Simulation summary

Nb6IrNi (Pm-3)
functional: r2SCAN
computed band gap: 0.00 eV